First-principles data

At the GGA-PBEsol level, Bi5SbWO12 (space group P1) (+3% biaxial strain in the (010) plane) shows a lowest optical phonon at the zone centre (negative if imaginary) of 53.70 cm⁻¹, a mean electronic relative permittivity of 6.655 and a long-wavelength refractive index (mean over directions) of 2.580.

According to HSEsol, MgCdPt2In2 (space group P-4m2) (+2% biaxial strain in the (001) plane) has a calculated band gap of 0.00 eV.

According to r2SCAN+rVV10, Fr2MoCuI6 (space group Fm-3m) (at 1 GPa) (remark: not the ground state) has a volume of 36.0 Å³/atom.

At the r²SCAN level, Ba2CdH6 (space group P-3m1) shows a lowest optical phonon at the zone centre (negative if imaginary) of 80.94 cm⁻¹, a mean electronic relative permittivity of 5.149 and a long-wavelength refractive index (mean over directions) of 2.269.

According to LDA, HgInBr (space group F-43m) has an energy of formation of -0.42 eV/atom.

At the GGA-PBEsol level, triclinic magnesium pyrovanadate (-3% biaxial strain in the (010) plane, other dimensions held) shows an energy relative to the unstrained cell of 14.60 meV/atom and a mean in-plane stress, positive in tension of -6.484 GPa.

According to GGA-PBEsol, LuY2Cu (space group P4/mmm) has an elastic Debye temperature of 224.3 K.

According to HISS, BaSrAuGe (space group R3m) has a volume of 38.6 Å³/atom.

At the PET-OMAD-S+D3(BJ) (machine-learned potential) level, GaAlSe2 (space group P-6m2) shows an elastic constant C44 of 14.28 GPa and a Poisson's ratio (Hill average) of 0.253.

At the r²SCAN level, CaZnSiTe4 (space group I-4) shows a volume of 34.6 Å³/atom.

At the GGA-PBEsol level, NbWS2Te2 (space group P-6m2) shows a density of states within about 0.2 eV of the Fermi level of 0.809 states/eV per atom.

At the r²SCAN level, face-centered cubic gold (-0.75% uniaxial strain along [111]) (remark: doubtful: the cell may not be fully relaxed) shows a phonon-limited resistivity at 300 K of 2.9 μΩ cm. In the lab, unstrained Au (Fm-3m) shows a resistivity of 2.4 μΩ cm (300 K).

At the HSE level, Ti3Cr2Si2C7 (space group R3m) shows a largest spin moment on one atom of 2.143 μB.

At the GGA-PBEsol level, CdGa2PbAs4 (space group I-42m) (remark: without LO-TO splitting) shows a top optical phonon of 234 cm-1.

At the PET-MAD-S 1.6 (machine-learned potential) level, CsRhS2 (space group R-3m) shows a shear modulus (Hill average) of 37.36 GPa, a Young's modulus (Hill average) of 95.12 GPa, an elastic constant C11 of 140.3 GPa, an elastic constant C12 of 44.57 GPa, an elastic constant C13 of 39.39 GPa and an elastic constant C33 of 107.5 GPa.

According to r2SCAN+D4, SrCd2TeO6 (space group R-3) has a static permittivity of 15.9.

At the GGA-PBEsol level, rutile germanium dioxide (+2% uniaxial strain along [001]) shows an energy relative to the unstrained cell of 4.576 meV/atom and a uniaxial stress, positive in tension of 7.673 GPa.

At the PET-MAD-S 1.6 (machine-learned potential) level, BaCaIr2N2 (space group P-4m2) shows a volume of 18.9 Å³/atom.

According to r²SCAN, TiAgAl (space group Immm) has a phonon-limited resistivity at 300 K of 44.6 μΩ cm.

At the r2SCAN+D3(BJ) level, TiPtSSe3 (space group P3m1) shows a density of states within about 0.2 eV of the Fermi level of 0.210 states/eV per atom.

According to PET-OMat-S (machine-learned potential), AgAlIn2 (space group Amm2) (remark: without LO-TO splitting) has a top optical phonon of 245 cm-1.

According to r²SCAN, NbRuAl2 (space group P4/mmm) has a phonon-limited resistivity at 300 K of 17.0 μΩ cm.

According to optB88-vdW, Cu2HOCl (space group P4mm) has an energy of formation of -0.57 eV/atom.

According to GGA-PBEsol, Hf2Ti2N3 (space group Imm2) (remark: without LO-TO splitting) has a top optical phonon of 642 cm-1.

At the HSE level, YNiB2 (space group Amm2) (+2.25% uniaxial strain along [100], other dimensions held) shows a density of states within about 0.2 eV of the Fermi level of 0.333 states/eV per atom, a mean Fermi velocity of 4.106 10⁵ m/s, an energy relative to the unstrained cell of 4.248 meV/atom and a uniaxial stress, positive in tension of 4.322 GPa.

According to r²SCAN, C15 NbCo2 (+3% uniaxial strain along [111]) has a density of states within about 0.2 eV of the Fermi level of 1.505 states/eV per atom, an energy relative to the unstrained cell of 11.84 meV/atom and a uniaxial stress, positive in tension of 9.678 GPa.

At the GGA-PBEsol level, BeZn3Hg2S5Se (space group Cm) shows a calculated band gap of 0.69 eV.

At the HSE level, NaLi2MoF6 (space group R-3) (-3% uniaxial strain along [0001]) shows a calculated band gap of 4.57 eV.

At the r²SCAN level, MgB2C2 (space group Pnnm) shows a volume of 9.2 Å³/atom.

According to optB88-vdW, SnPtS2Te2 (space group P2/m) has a volume of 26.5 Å³/atom.

According to r²SCAN, KYIn2Br6 (space group R3) has a lowest optical phonon at the zone centre (negative if imaginary) of 32.99 cm⁻¹, a mean electronic relative permittivity of 3.492, a long-wavelength refractive index (mean over directions) of 1.869 and a birefringence (extraordinary less ordinary index) of -0.041.

According to r²SCAN, Ga2Al5P4Sb3 (space group R3m) (+4.5% biaxial strain in the (11-20) plane) (remark: without LO-TO splitting) has a top optical phonon of 411 cm-1.